## Au3 F8 in P2_1/c, (10-1) facet, terminated by F over AuF2, F and Au, from the bulk band edges
HSE06 hybrid DFT results
ionization potential (IP): 9.3 eV

## Ir4 Sn4 Sr3 in I-43m, (100) facet, terminated by 2 Ir over 2 Sn
r2SCAN meta-GGA results
electron work function: 4.6 eV

## Ruddlesden-Popper Sr2SnO4 in I4/mmm, strontium vacancy (V(Sr))
r²SCAN with HSE06 band edges results
zero-phonon line (ZPL) for electron capture at q = -1: 3.04 eV
E_rel (e⁻ capture at q = -1): 1.42 eV
⟨ħω⟩ (e⁻ capture, initial q = -1): 42 meV
configuration-coordinate crossing-point barrier for electron capture by the -1 charge state: 0.46 eV
emission maximum assuming radiative electron capture by a center of charge -1: 1.62 eV
luminescence band width at 300 K for capture of an electron by the defect with charge -1: 0.70 eV

## LaNi3Al9 in R32, (01-12) surface, ending in LaAl over Al, Al and Ni2Al
r2SCAN meta-GGA results
electron work function: 3.3 eV

## Ca4 In5 Y1 in P4/mmm, (001) facet, terminated by In over Y and, on the other side, terminated by Ca over In, Ca, In, Ca, In and Ca
r2SCAN meta-GGA results
average surface energy: 0.87 J/m^2
mean direction-averaged surface stress (tensile positive): 0.6 N/m

## Br6 Cd1 Rb4 in R-3c, (10-11) facet, terminated by a half layer of Cd over Br, from the bulk band edges
HSE06 hybrid DFT results
ionization potential (IP): 7.5 eV

## NdBr3 in Cmcm
r²SCAN+rVV10 results
remark: 4f levels left out
exfoliation energy (E_exf): 15.1 meV Å⁻²
layer exfoliation energy (ΔE_exf): 71 meV/atom
ionization potential of the 2D sheet: 7.21 eV
1L electron affinity: 3.81 eV
monolayer thickness excluding van der Waals radii: 4.37 Å

## K2 Ni1 O2 in I4/mmm, (110) facet, terminated by K2 Ni1 O2 over K2 Ni1 O2
r²SCAN+U results
surface energy: 0.2 J/m^2